We ran SOGGA on tetragonal Hf5Mn4Cu (P4/mmm, tetragonal) (under uniaxial strain of -2.4% in the [110] direction) and found that its net magnetization is 0.20 μ_B/atom.